Computed values

pristine TiN(100) after an uptake of 11.2 O atoms nm⁻², recoil ejection of O from the surface, kick along the outward normal to the O atom, which has 2 O-Ti bonds to the surface and is outermost, 0.71 nm² cell at 0 K
functional: r²SCAN+rVV10 on r²SCAN geometries
remark: not checked against measurements
energy cost of removing a neutral oxygen atom with all atomic positions fixed: 8.69 eV

reconstructed m-HfO2(001) (initially bare) with 8.5 per nm² of O→2 F substitutions, recoil ejection of HfF from the surface, kick along the outward normal to the group HfF as a whole, which has 1 Hf-O and 5 Hf-F bonds to the surface and whose Hf lies 1.57 Å below the highest atom, 1.06 nm² cell at 0 K
functional: r2SCAN
remark: not checked against measurements
energy to remove a neutral HfF fragment to infinity without any relaxation: 21.46 eV

Si0.5Ge0.5(100)-(2×1), with one H on each dimer atom, recoil ejection of Ge from the surface, kick along the outward normal to the Ge atom, which has 3 Ge-Ge and 1 Ge-Si bonds to the surface and lies 2.66 Å below the highest atom, 1.22 nm² cell at 0 K
functional: PBEsol on r²SCAN geometries
remark: not checked against measurements
energy cost of removing a neutral germanium atom with all atomic positions fixed: 7.90 eV

initially bare Si(100), with buckled dimers (p(2×2)), then modified (added F: 16.9 per nm²), recoil ejection of F from the surface, kick along the outward normal to the F atom, which has 1 F-Si bond to the surface and is outermost, 1.18 nm² cell at 0 K
functional: HSE06 on r²SCAN geometries
remark: the same calculation in r2SCAN missed its lab check on differences between elements' cohesive energies
energy cost of removing a neutral fluorine atom with all atomic positions fixed: 6.50 eV

AlN(10-10) terminated by one F per surface Al atom and one H per surface N atom, recoil ejection of N from the surface, kick along the outward normal to the N atom, which has 4 N-Al bonds to the surface and lies 2.47 Å below the highest atom, 0.93 nm² cell at 0 K
functional: r²SCAN+rVV10 on r²SCAN geometries
remark: not checked against measurements
energy cost of removing a neutral nitrogen atom with all atomic positions fixed: 11.87 eV

α-cristobalite SiO2(101) with 4.9 Cl per nm², recoil ejection of Si from the surface, kick along the outward normal to the Si atom, which has 4 Si-O bonds to the surface and lies 3.37 Å below the highest atom, 1.63 nm² cell at 0 K
functional: r2SCAN
remark: not checked against measurements
energy cost of removing a neutral silicon atom with all atomic positions fixed: 21.48 eV

initially bare β-Si3N4(10-10), then modified (added HF: 6.8 per nm²), recoil ejection of NH3 from the surface, kick along the outward normal to the group NH3 as a whole, which has no covalent bonds to the surface and whose N lies 0.69 Å below the highest atom, 1.32 nm² cell at 0 K
functional: r²SCAN+rVV10 on r²SCAN geometries
remark: not checked against measurements
energy to remove a neutral NH3 fragment to infinity without any relaxation: 0.66 eV

bare InP(110), recoil ejection of In from the surface, kick along the outward normal to the In atom, which has 3 In-P bonds to the surface and lies 0.64 Å below the highest atom, 1.47 nm² cell at 0 K
functional: HSE06 on r²SCAN geometries
remark: not checked against measurements
energy cost of removing a neutral indium atom with all atomic positions fixed: 5.95 eV

hydroxylated (001) surface of monoclinic ZrO2 with 7.5 bridging OH per nm², recoil ejection of H from the surface, kick along the outward normal to the H atom, which has 1 H-O bond to the surface and is outermost, 1.07 nm² cell at 0 K
functional: RPBE on r²SCAN geometries
remark: not checked against measurements
energy cost of removing a neutral hydrogen atom with all atomic positions fixed: 4.87 eV

pristine In0.5Ga0.5As(110), recoil ejection of In from the surface, kick 50° from the outward normal at a random open azimuth to the In atom, which has 3 In-As bonds to the surface and lies 0.71 Å below the highest atom, 1.46 nm² cell at 0 K
functional: HSE06 on r²SCAN geometries
remark: not checked against measurements
energy cost of removing a neutral indium atom with all atomic positions fixed: 5.30 eV

a-InGaZnO4 dosed with 1.7 HCl per nm², starting from the bare surface, recoil ejection of Cl from the surface, kick along the outward normal to the Cl atom, which has 1 Cl-Ga bond to the surface and lies 0.61 Å below the highest atom, 1.16 nm² cell at 0 K
functional: r²SCAN+rVV10 on r²SCAN geometries
remark: not checked against measurements; a learned potential made the glass
energy cost of removing a neutral chlorine atom with all atomic positions fixed: 4.45 eV

non-crystalline Al2O3 with OH, rearranged, then with added HF at an areal density of 7.2 nm⁻², recoil ejection of AlF2 from the surface, kick along the outward normal to the group AlF2 as a whole, which has 1 Al-O and 2 Al-F bonds to the surface and whose Al lies 1.99 Å below the highest atom, 1.11 nm² cell at 0 K
functional: r2SCAN
remark: not checked against measurements; a learned potential made the glass
energy to remove a neutral AlF2 fragment to infinity without any relaxation: 9.59 eV

pristine W(211), recoil ejection of W from the surface, kick along the outward normal to the W atom, which has 8 W-W bonds to the surface and is outermost, 0.98 nm² cell at 0 K
functional: r²SCAN+rVV10 on r²SCAN geometries
remark: the same calculation in r2SCAN missed its lab check on differences between elements' cohesive energies; the free atom's calculated spin isn't the real one's
energy cost of removing a neutral tungsten atom with all atomic positions fixed: 9.97 eV

initially bare Al(100), then modified (added F: 3.1 per nm²), recoil ejection of AlF from the surface, kick along the outward normal to the group AlF as a whole with ligands that it shared with its neighbours, which has 7 Al-Al and 1 F-Al bonds to the surface and whose Al lies 3.82 Å below the highest atom, 1.27 nm² cell at 0 K
functional: RPBE on r²SCAN geometries
remark: the same calculation in r2SCAN missed its lab check on differences between elements' cohesive energies
energy to remove a neutral AlF fragment to infinity without any relaxation: 3.87 eV

p(2×2)-reconstructed Ge(100) slab (initially adsorbate-free, tilted dimers) with Cl added at a surface density of 9.4 nm⁻², recoil ejection of GeCl3 from the surface, kick along the outward normal to the group GeCl3 as a whole, which has 1 Ge-Ge bond to the surface and whose Ge lies 1.39 Å below the highest atom, 1.28 nm² cell at 0 K
functional: HSE06 on r²SCAN geometries
remark: the same calculation in r2SCAN missed its lab check on differences between elements' cohesive energies
energy to remove a neutral GeCl3 fragment to infinity without any relaxation: 1.99 eV

bare tetragonal SrTiO3(001), TiO2-ended, recoil ejection of O from the surface, kick along the outward normal to the O atom, which has 2 O-Sr and 2 O-Ti bonds to the surface and is outermost, 1.21 nm² cell at 0 K
functional: r²SCAN+rVV10 on r²SCAN geometries
remark: not checked against measurements
energy cost of removing a neutral oxygen atom with all atomic positions fixed: 8.91 eV

monolayer MoS2 decorated with O at 8.6 per nm², recoil ejection of SO from the surface, kick along the outward normal to the group SO as a whole, which has 2 S-O bonds to the surface and whose S lies 3.25 Å below the highest atom, 1.40 nm² cell at 0 K
functional: RPBE on r²SCAN geometries
remark: not checked against measurements
energy to remove a neutral SO fragment to infinity without any relaxation: 3.36 eV

pristine GaSb(110), recoil ejection of Ga from the surface, kick along the outward normal to the Ga atom, which has 3 Ga-Sb bonds to the surface and lies 0.77 Å below the highest atom, 1.58 nm² cell at 0 K
functional: RPBE on r²SCAN geometries
remark: not checked against measurements
energy cost of removing a neutral gallium atom with all atomic positions fixed: 4.07 eV

copper (100) (clean starting surface, added chlorine coverage 7.9 nm⁻²), recoil ejection of Cl from the surface, kick along the outward normal to the Cl atom, which has 4 Cl-Cu bonds to the surface and is outermost, 1.01 nm² cell at 0 K
functional: PBEsol on r²SCAN geometries
remark: the same calculation in r2SCAN missed its lab check on differences between elements' cohesive energies
energy cost of removing a neutral chlorine atom with all atomic positions fixed: 3.51 eV

diamond(100)-(2×1), with one H on each dimer atom, recoil ejection of CH from the surface, kick along the outward normal to the group CH as a whole, which has 3 C-C bonds to the surface and whose C lies 1.01 Å below the highest atom, 1.01 nm² cell at 0 K
functional: RPBE on r²SCAN geometries
remark: the same calculation in r2SCAN missed its lab check on differences between elements' cohesive energies
energy to remove a neutral CH fragment to infinity without any relaxation: 11.06 eV

initially bare GaAs(110), then modified (added Cl: 3.0 per nm²), recoil ejection of GaCl from the surface, kick along the outward normal to the group GaCl as a whole with ligands that it shared with its neighbours, which has 3 Ga-As and 1 Cl-Ga bonds to the surface and whose Ga lies 1.91 Å below the highest atom, 1.35 nm² cell at 0 K
functional: r²SCAN+rVV10 on r²SCAN geometries
remark: not checked against measurements
energy to remove a neutral GaCl fragment to infinity without any relaxation: 5.24 eV

initially bare cubic TaN(100), then modified (added Cl: 2.6 per nm²), recoil ejection of Cl from the surface, kick along the outward normal to the Cl atom, which has 1 Cl-Ta bond to the surface and is outermost, 0.77 nm² cell at 0 K
functional: PBEsol on r²SCAN geometries
remark: not checked against measurements
energy cost of removing a neutral chlorine atom with all atomic positions fixed: 4.64 eV

wurtzite ZnO(10-10), initially bare, with O replaced by 2 Cl at 0.7 per nm², recoil ejection of ZnCl from the surface, kick along the outward normal to the group ZnCl as a whole with ligands that it shared with its neighbours, which has 2 Zn-O, 1 Zn-Cl and 1 Cl-Zn bonds to the surface and whose Zn lies 1.71 Å below the highest atom, 1.34 nm² cell at 0 K
functional: r²SCAN+rVV10 on r²SCAN geometries
remark: not checked against measurements
energy to remove a neutral ZnCl fragment to infinity without any relaxation: 6.26 eV

molybdenum (100) (clean starting surface, added fluorine coverage 7.6 nm⁻²), recoil ejection of F from the surface, kick along the outward normal to the F atom, which has 2 F-Mo bonds to the surface and lies 0.01 Å below the highest atom, 0.79 nm² cell at 0 K
functional: PBEsol on r²SCAN geometries
remark: the same calculation in r2SCAN missed its lab check on differences between elements' cohesive energies
energy cost of removing a neutral fluorine atom with all atomic positions fixed: 5.88 eV